isolated system of one neutral magnesium atom and one neutral antimony atom, lowest-energy electronic state found | scalar-relativistic r²SCAN | energy of the next electron configuration found above the lowest at 2.6 Å separation 0.21 eV
isolated system of one neutral palladium atom and one neutral antimony atom, lowest-energy electronic state found | scalar-relativistic r²SCAN | energy of the next electron configuration found above the lowest at 1 Å separation 0.82 eV | energy of the next electron configuration found above the lowest at 1.1 Å separation 0.71 eV | energy of the next electron configuration found above the lowest at 1.2 Å separation 0.08 eV | energy of the next electron configuration found above the lowest at 1.3 Å separation 0.86 eV | energy of the next electron configuration found above the lowest at 1.4 Å separation 0.83 eV | energy of the next electron configuration found above the lowest at 1.5 Å separation 0.36 eV
an isolated pair of neutral Kr and Zr atoms, lowest electronic state found | scalar-relativistic r²SCAN | energy of the next electron configuration found above the lowest at 1.6 Å separation 0.19 eV | energy of the next electron configuration found above the lowest at 1.8 Å separation 0.12 eV | energy of the next electron configuration found above the lowest at 2 Å separation 0.14 eV | energy of the next electron configuration found above the lowest at 2.2 Å separation 0.07 eV | energy of the next electron configuration found above the lowest at 2.4 Å separation 0.22 eV | energy of the next electron configuration found above the lowest at 2.6 Å separation 0.24 eV
isolated system of one neutral argon atom and one neutral gallium atom, lowest-energy electronic state found | scalar-relativistic r²SCAN | energy of the next electron configuration found above the lowest at 0.2 Å separation 0.01 eV | energy of the next electron configuration found above the lowest at 0.45 Å separation 0.68 eV | energy of the next electron configuration found above the lowest at 0.5 Å separation 0.14 eV | energy of the next electron configuration found above the lowest at 0.6 Å separation 0.44 eV | energy of the next electron configuration found above the lowest at 2.6 Å separation 0.95 eV | energy of the next electron configuration found above the lowest at 2.8 Å separation 0.66 eV
isolated system of one neutral zinc atom and one neutral tungsten atom, lowest-energy electronic state found | scalar-relativistic r²SCAN | energy of the next electron configuration found above the lowest at 0.35 Å separation 0.25 eV | energy of the next electron configuration found above the lowest at 0.5 Å separation 0.82 eV | energy of the next electron configuration found above the lowest at 0.6 Å separation 0.16 eV | energy of the next electron configuration found above the lowest at 0.8 Å separation 0.50 eV | energy of the next electron configuration found above the lowest at 0.9 Å separation 0.06 eV | energy of the next electron configuration found above the lowest at 1 Å separation 0.08 eV
isolated system of one neutral iron atom and one neutral krypton atom, lowest-energy electronic state found | scalar-relativistic r²SCAN | energy of the next electron configuration found above the lowest at 1.2 Å separation 0.04 eV | energy of the next electron configuration found above the lowest at 1.3 Å separation 0.07 eV | energy of the next electron configuration found above the lowest at 1.4 Å separation 0.07 eV | energy of the next electron configuration found above the lowest at 1.5 Å separation 0.07 eV | energy of the next electron configuration found above the lowest at 1.6 Å separation 0.05 eV | energy of the next electron configuration found above the lowest at 1.8 Å separation 0.21 eV
isolated system of one neutral oxygen atom and one neutral manganese atom, lowest-energy electronic state found | scalar-relativistic r²SCAN | energy of the next electron configuration found above the lowest at 1 Å separation 0.17 eV | energy of the next electron configuration found above the lowest at 1.2 Å separation 0.34 eV | energy of the next electron configuration found above the lowest at 1.3 Å separation 0.85 eV
isolated system of one neutral gallium atom and one neutral indium atom, lowest-energy electronic state found | scalar-relativistic r²SCAN | energy of the next electron configuration found above the lowest at 0.35 Å separation 0.85 eV | energy of the next electron configuration found above the lowest at 0.4 Å separation 0.09 eV | energy of the next electron configuration found above the lowest at 0.9 Å separation 0.88 eV | energy of the next electron configuration found above the lowest at 1 Å separation 0.49 eV | energy of the next electron configuration found above the lowest at 1.1 Å separation 0.22 eV | energy of the next electron configuration found above the lowest at 1.2 Å separation 0.66 eV
isolated system of one neutral chromium atom and one neutral selenium atom, lowest-energy electronic state found | scalar-relativistic r²SCAN | energy of the next electron configuration found above the lowest at 0.25 Å separation 0.94 eV | energy of the next electron configuration found above the lowest at 0.35 Å separation 0.69 eV | energy of the next electron configuration found above the lowest at 0.7 Å separation 0.14 eV | energy of the next electron configuration found above the lowest at 0.8 Å separation 0.07 eV | energy of the next electron configuration found above the lowest at 0.9 Å separation 0.17 eV | energy of the next electron configuration found above the lowest at 1 Å separation 0.14 eV
isolated system of one neutral zinc atom and one neutral lutetium atom, lowest-energy electronic state found | scalar-relativistic r²SCAN | energy of the next electron configuration found above the lowest at 1.5 Å separation 0.63 eV | energy of the next electron configuration found above the lowest at 1.6 Å separation 0.79 eV | energy of the next electron configuration found above the lowest at 1.8 Å separation 0.68 eV | energy of the next electron configuration found above the lowest at 2 Å separation 0.24 eV | energy of the next electron configuration found above the lowest at 2.2 Å separation 0.11 eV | energy of the next electron configuration found above the lowest at 2.4 Å separation 0.41 eV
isolated system of one neutral zinc atom and one neutral osmium atom, lowest-energy electronic state found | scalar-relativistic r²SCAN | energy of the next electron configuration found above the lowest at 1.5 Å separation 0.91 eV | energy of the next electron configuration found above the lowest at 1.6 Å separation 0.47 eV | energy of the next electron configuration found above the lowest at 1.8 Å separation 0.25 eV | energy of the next electron configuration found above the lowest at 2 Å separation 0.37 eV | energy of the next electron configuration found above the lowest at 2.2 Å separation 0.25 eV | energy of the next electron configuration found above the lowest at 2.4 Å separation 0.13 eV
an isolated pair of neutral Be and V atoms, lowest electronic state found | scalar-relativistic r²SCAN | energy of the next electron configuration found above the lowest at 0.15 Å separation 0.82 eV | energy of the next electron configuration found above the lowest at 0.2 Å separation 0.14 eV | energy of the next electron configuration found above the lowest at 0.25 Å separation 0.04 eV | energy of the next electron configuration found above the lowest at 0.3 Å separation 0.37 eV | energy of the next electron configuration found above the lowest at 0.35 Å separation 0.94 eV | energy of the next electron configuration found above the lowest at 1.1 Å separation 0.99 eV
isolated system of one neutral vanadium atom and one neutral technetium atom, lowest-energy electronic state found | scalar-relativistic r²SCAN | energy of the next electron configuration found above the lowest at 0.3 Å separation 0.06 eV | energy of the next electron configuration found above the lowest at 0.35 Å separation 0.63 eV | energy of the next electron configuration found above the lowest at 0.4 Å separation 0.67 eV | energy of the next electron configuration found above the lowest at 0.45 Å separation 0.93 eV | energy of the next electron configuration found above the lowest at 0.5 Å separation 0.87 eV | energy of the next electron configuration found above the lowest at 0.6 Å separation 0.10 eV
isolated system of one neutral neon atom and one neutral chlorine atom, lowest-energy electronic state found | scalar-relativistic r²SCAN | energy of the next electron configuration found above the lowest at 2.8 Å separation 0.07 eV
an isolated pair of neutral Si and Ba atoms, lowest electronic state found | scalar-relativistic r²SCAN | energy of the next electron configuration found above the lowest at 0.25 Å separation 0.12 eV | energy of the next electron configuration found above the lowest at 0.35 Å separation 0.65 eV | energy of the next electron configuration found above the lowest at 0.5 Å separation 0.15 eV | energy of the next electron configuration found above the lowest at 0.6 Å separation 0.01 eV | energy of the next electron configuration found above the lowest at 0.7 Å separation 0.53 eV | energy of the next electron configuration found above the lowest at 0.8 Å separation 0.75 eV
isolated system of one neutral cobalt atom and one neutral bismuth atom, lowest-energy electronic state found | scalar-relativistic r²SCAN | energy of the next electron configuration found above the lowest at 0.8 Å separation 0.08 eV | energy of the next electron configuration found above the lowest at 0.9 Å separation 0.24 eV | energy of the next electron configuration found above the lowest at 1 Å separation 0.10 eV | energy of the next electron configuration found above the lowest at 1.1 Å separation 0.41 eV | energy of the next electron configuration found above the lowest at 1.3 Å separation 0.68 eV | energy of the next electron configuration found above the lowest at 1.4 Å separation 0.18 eV
isolated system of one neutral bromine atom and one neutral cesium atom, lowest-energy electronic state found | scalar-relativistic r²SCAN | energy of the next electron configuration found above the lowest at 0.45 Å separation 0.79 eV | energy of the next electron configuration found above the lowest at 0.6 Å separation 0.10 eV | energy of the next electron configuration found above the lowest at 0.7 Å separation 0.74 eV | energy of the next electron configuration found above the lowest at 0.8 Å separation 0.70 eV | energy of the next electron configuration found above the lowest at 0.9 Å separation 0.67 eV | energy of the next electron configuration found above the lowest at 1 Å separation 0.62 eV
isolated system of one neutral zinc atom and one neutral tantalum atom, lowest-energy electronic state found | scalar-relativistic r²SCAN | energy of the next electron configuration found above the lowest at 1.1 Å separation 0.34 eV | energy of the next electron configuration found above the lowest at 1.2 Å separation 0.40 eV | energy of the next electron configuration found above the lowest at 1.3 Å separation 0.42 eV | energy of the next electron configuration found above the lowest at 1.4 Å separation 0.37 eV | energy of the next electron configuration found above the lowest at 1.5 Å separation 0.29 eV | energy of the next electron configuration found above the lowest at 1.6 Å separation 0.25 eV
isolated system of one neutral silicon atom and one neutral sulfur atom, lowest-energy electronic state found | scalar-relativistic r²SCAN | energy of the next electron configuration found above the lowest at 0.3 Å separation 0.53 eV | energy of the next electron configuration found above the lowest at 0.35 Å separation 0.37 eV | energy of the next electron configuration found above the lowest at 0.45 Å separation 0.28 eV | energy of the next electron configuration found above the lowest at 0.5 Å separation 0.25 eV | energy of the next electron configuration found above the lowest at 0.6 Å separation 0.24 eV
isolated system of one neutral ruthenium atom and one neutral mercury atom, lowest-energy electronic state found | scalar-relativistic r²SCAN | energy of the next electron configuration found above the lowest at 1 Å separation 0.71 eV | energy of the next electron configuration found above the lowest at 1.1 Å separation 0.45 eV | energy of the next electron configuration found above the lowest at 1.2 Å separation 0.14 eV | energy of the next electron configuration found above the lowest at 1.3 Å separation 0.41 eV | energy of the next electron configuration found above the lowest at 1.4 Å separation 0.33 eV | energy of the next electron configuration found above the lowest at 1.5 Å separation 0.10 eV
pair of neutral F atoms in vacuum, lowest-energy electronic state found | scalar-relativistic r²SCAN | energy of the next electron configuration found above the lowest at 0.6 Å separation 0.54 eV
isolated system of one neutral sodium atom and one neutral lead atom, lowest-energy electronic state found | scalar-relativistic r²SCAN | energy of the next electron configuration found above the lowest at 2.4 Å separation 0.82 eV | energy of the next electron configuration found above the lowest at 2.6 Å separation 0.63 eV
isolated system of one neutral rubidium atom and one neutral xenon atom, lowest-energy electronic state found | scalar-relativistic r²SCAN | energy of the next electron configuration found above the lowest at 1.1 Å separation 0.08 eV | energy of the next electron configuration found above the lowest at 1.2 Å separation 0.88 eV | energy of the next electron configuration found above the lowest at 1.3 Å separation 0.73 eV | energy of the next electron configuration found above the lowest at 1.4 Å separation 0.09 eV | energy of the next electron configuration found above the lowest at 1.5 Å separation 0.13 eV | energy of the next electron configuration found above the lowest at 1.6 Å separation 0.61 eV
isolated system of one neutral zinc atom and one neutral thallium atom, lowest-energy electronic state found | scalar-relativistic r²SCAN | energy of the next electron configuration found above the lowest at 0.35 Å separation 0.49 eV | energy of the next electron configuration found above the lowest at 1 Å separation 0.12 eV | energy of the next electron configuration found above the lowest at 1.2 Å separation 1 eV | energy of the next electron configuration found above the lowest at 1.3 Å separation 0.55 eV | energy of the next electron configuration found above the lowest at 1.4 Å separation 0.16 eV | energy of the next electron configuration found above the lowest at 1.5 Å separation 0.18 eV